Computed values

1. amorphous Ga-Zn-O with Ga:Zn = 1:1, Zn atom (bonded to 4 O; 3.66 Å from the defect) at an O vacancy holding one H (charge +1; as H on metal; the missing O was bonded to 1 Ga and 3 Zn; nearest metals Ga at 1.9 Å, Zn at 2.1 Å, Zn at 2.7 Å, Ga at 2.8 Å and Zn at 3.1 Å): r2SCAN (remark: not checked against measurements; a learned potential made the glass; without the cell's charged background, about 0.2 eV higher per unit of positive charge; with the core hole its sign may differ) Zn 1s XPS binding energy shift (initial-state approximation) referenced to the mean of all Zn sites in the defect-free film -0.16 eV, initial-state ΔBE(Zn 1s) vs. the same atom without the defect -0.11 eV
2. amorphous Ga-Zn-O with Ga:Zn = 1:2, Zn atom (bonded to 4 O; 2.33 Å from the defect) at an O vacancy (charge +2; the missing O was bonded to 1 Ga and 3 Zn; nearest metals Zn at 2.3 Å, Zn at 2.4 Å, Zn at 2.7 Å, Ga at 3.0 Å and Ga at 3.5 Å): r2SCAN (remark: not checked against measurements; a learned potential made the glass; without the cell's charged background, about 0.2 eV higher per unit of positive charge; with the core hole its sign may differ) Zn 1s XPS binding energy shift (initial-state approximation) referenced to the mean of all Zn sites in the defect-free film 0.29 eV, initial-state ΔBE(Zn 1s) vs. the same atom without the defect -0.43 eV
3. amorphous In-Zn-O with In:Zn = 2:1, Zn atom (neighbours O at 1.97, 1.97, 1.99 and 2.04 Å; nearest metal In at 2.93 Å), defect-free, quenched sample 8: r2SCAN (remark: not checked against measurements; a learned potential made the glass) Zn 1s XPS binding energy shift (initial-state approximation) referenced to the mean of all Zn sites in the defect-free film 0.25 eV
4. amorphous Ga-Zn-O with Ga:Zn = 2:1, Zn atom (bonded to 4 O; 3.64 Å from the defect) at interstitial H (charge -1; as H on metal; nearest metals Ga at 1.5 Å, Ga at 2.6 Å, Ga at 2.8 Å, Ga at 3.1 Å and Zn at 3.1 Å): r2SCAN (remark: not checked against measurements; a learned potential made the glass; usually not the lowest form at this charge; includes a lasting rearrangement of the glass; without the cell's charged background, about 0.2 eV higher per unit of positive charge; with the core hole its sign may differ) Zn 1s XPS binding energy shift (initial-state approximation) referenced to the mean of all Zn sites in the defect-free film -0.41 eV, initial-state ΔBE(Zn 1s) vs. the same atom without the defect -0.02 eV
5. amorphous In-Zn-O with In:Zn = 1:5, Zn atom (bonded to 4 O; 2.54 Å from the defect) at an O vacancy holding two H (charge 0; as two H on metals; the missing O was bonded to 2 In and 2 Zn; nearest metals Zn at 1.9 Å, In at 2.2 Å, In at 2.5 Å, Zn at 2.7 Å and Zn at 3.6 Å): r2SCAN (remark: not checked against measurements; a learned potential made the glass; with the core hole its sign may differ) Zn 1s XPS binding energy shift (initial-state approximation) referenced to the mean of all Zn sites in the defect-free film 0.13 eV, initial-state ΔBE(Zn 1s) vs. the same atom without the defect 0.17 eV
6. amorphous In-Zn oxide (In:Zn = 1:3), Zn atom (with a share of the trapped electrons; neighbours O at 2.01, 2.02 and 2.05 Å; nearest metal In at 2.70 Å; 1.18 Å from the defect) at an O vacancy (charge 0; the missing O was bonded to 2 In and 1 Zn; nearest metals Zn at 1.2 Å, In at 1.9 Å, In at 2.1 Å, Zn at 3.2 Å and Zn at 3.4 Å): r2SCAN (remark: not checked against measurements; a learned potential made the glass; with the core hole its sign may differ) Zn 1s XPS binding energy shift (initial-state approximation) referenced to the mean of all Zn sites in the defect-free film 1.20 eV, initial-state ΔBE(Zn 1s) vs. the same atom without the defect 1.16 eV
7. amorphous Ga-Zn-O with Ga:Zn = 1:5, Zn atom (bonded to 4 O; 3.55 Å from the defect) at an O vacancy (charge 0; the missing O was bonded to 4 Zn; nearest metals Zn at 1.5 Å, Zn at 1.8 Å, Zn at 1.9 Å, Zn at 2.5 Å and Zn at 3.3 Å): r2SCAN (remark: not checked against measurements; a learned potential made the glass; with the core hole its sign may differ) Zn 1s XPS binding energy shift (initial-state approximation) referenced to the mean of all Zn sites in the defect-free film -0.16 eV, initial-state ΔBE(Zn 1s) vs. the same atom without the defect -0.01 eV
8. amorphous In-Zn-O with In:Zn = 1:2, Zn atom (with a share of the trapped electrons; neighbours O at 1.97, 1.97 and 2.22 Å; nearest metal Zn at 2.36 Å; 2.2 Å from the defect) at interstitial H (charge -1; as a hydroxyl; nearest metals Zn at 2.2 Å, Zn at 2.5 Å, Zn at 2.6 Å, In at 2.8 Å and In at 2.9 Å): r2SCAN (remark: not checked against measurements; a learned potential made the glass; it may ionize in a larger cell; metals trap two of the electrons, and in HSE06 such forms are almost never as stable as charge +1; without the cell's charged background, about 0.2 eV higher per unit of positive charge; with the core hole its sign may differ) Zn 1s XPS binding energy shift (initial-state approximation) referenced to the mean of all Zn sites in the defect-free film 0.46 eV, initial-state ΔBE(Zn 1s) vs. the same atom without the defect 0.29 eV
9. amorphous In-Ga-Zn oxide (In:Ga:Zn = 1:3:6), Zn atom (bonded to 4 O; 3.73 Å from the defect) (the higher in shift of 2 such) at an O vacancy (charge 0; the missing O was bonded to 1 In, 1 Ga and 2 Zn; nearest metals Zn at 1.6 Å, Zn at 1.7 Å, In at 2.2 Å, Ga at 2.4 Å and Zn at 2.8 Å): r2SCAN (remark: not checked against measurements; a learned potential made the glass; with the core hole its sign may differ) Zn 1s XPS binding energy shift (initial-state approximation) referenced to the mean of all Zn sites in the defect-free film 0.23 eV, initial-state ΔBE(Zn 1s) vs. the same atom without the defect -0.02 eV
10. a-In–Ga–Zn–O with cation ratio In:Ga:Zn = 5:1:6, Zn atom (bonded to 4 O; 3.66 Å from the defect) at interstitial H (charge -1; as a hydroxyl; nearest metals Zn at 2.5 Å, Zn at 2.6 Å, Ga at 2.6 Å, Zn at 2.7 Å and Zn at 3.0 Å): r2SCAN (remark: not checked against measurements; a learned potential made the glass; it may ionize in a larger cell; metals trap two of the electrons, and in HSE06 such forms are almost never as stable as charge +1; includes a lasting rearrangement of the glass; without the cell's charged background, about 0.2 eV higher per unit of positive charge; with the core hole its sign may differ) Zn 1s XPS binding energy shift (initial-state approximation) referenced to the mean of all Zn sites in the defect-free film 0.25 eV, initial-state ΔBE(Zn 1s) vs. the same atom without the defect 0.11 eV
11. a-In–Ga–Zn–O with cation ratio In:Ga:Zn = 1:1:4, Zn atom (bonded to 4 O; to 5 O without the defect; 2.47 Å from the defect) at an O vacancy (charge 0; the missing O was bonded to 2 Ga and 2 Zn; nearest metals Ga at 1.5 Å, Ga at 1.6 Å, Zn at 2.5 Å, Zn at 2.8 Å and Zn at 3.3 Å): r2SCAN (remark: not checked against measurements; a learned potential made the glass; includes a lasting rearrangement of the glass; with the core hole its sign may differ) Zn 1s XPS binding energy shift (initial-state approximation) referenced to the mean of all Zn sites in the defect-free film 0.06 eV, initial-state ΔBE(Zn 1s) vs. the same atom without the defect 0.15 eV
12. a-In–Ga–Zn–O with cation ratio In:Ga:Zn = 2:3:1, Zn atom (bonded to 5 O; to 4 O without the defect; 2.44 Å from the defect) at interstitial H (charge -1; as a hydroxyl; nearest metals Zn at 2.4 Å, Ga at 2.6 Å, In at 2.7 Å, In at 2.8 Å and Ga at 3.0 Å): r2SCAN (remark: not checked against measurements; a learned potential made the glass; it may ionize in a larger cell; metals trap two of the electrons, and in HSE06 such forms are almost never as stable as charge +1; without the cell's charged background, about 0.2 eV higher per unit of positive charge; with the core hole its sign may differ) Zn 1s XPS binding energy shift (initial-state approximation) referenced to the mean of all Zn sites in the defect-free film 0.00 eV, initial-state ΔBE(Zn 1s) vs. the same atom without the defect 0.01 eV
13. amorphous InGaZnO4, Zn atom (with a share of the trapped electrons; neighbours O at 1.99, 2.00 and 2.02 Å; nearest metal Ga at 2.44 Å; 1.86 Å from the defect) at an O vacancy with one H 3.4 Å away (charge -1; as H on metal; the missing O was bonded to 3 In and 1 Ga; the metals nearest to the vacant site are Ga at 1.5 Å, Zn at 1.9 Å, Ga at 2.2 Å, Zn at 3.2 Å and Ga at 3.3 Å): r2SCAN (remark: not checked against measurements; a learned potential made the glass; metals trap two of the electrons, and in HSE06 such forms are almost never as stable as charge +1; without the cell's charged background, about 0.2 eV higher per unit of positive charge; with the core hole its sign may differ) Zn 1s XPS binding energy shift (initial-state approximation) referenced to the mean of all Zn sites in the defect-free film 0.41 eV, initial-state ΔBE(Zn 1s) vs. the same atom without the defect 0.50 eV